Computed values

otherwise H-passivated Ge(110) surface, reaction SnH3* + H* → SnH2* + H2(g) (elimination from an adsorbed fragment; the group's H leaves with the other site's H) at two bonded surface atoms (Ge-SnH3 and Ge-H), lateral cell area of 1.36 nm² / r2SCAN+rVV10 / zero-point correction to the activation barrier: -0.06 eV / change in zero-point energy on reaction to the separated products: -0.12 eV
amorphous SiO2 with 2.1 OSiMe3 and 2.1 OH per nm², etch step (*O)3Si(OSi(CH3)3) + HF(g) + H2O(g) → (*O)2SiF(OSi(CH3)3) + *OH + H2O(g) (HF breaking the Si-O back bond, with H2O as the proton's relay), at the Si that starts bonded to O at 1.59, O at 1.61, O at 1.65 and O at 1.65 Å, whose 1.61 Å bond breaks, 1.45 nm² cell / r2SCAN+rVV10 (remark: one patch of a glass that a learned potential made; one site of one small amorphous model; the saddle covers only part of the step) / ZPE correction to E<sub>a</sub> (adsorbed state → TS): -0.04 eV / ΔZPE (separated reactants → TS): 0.15 eV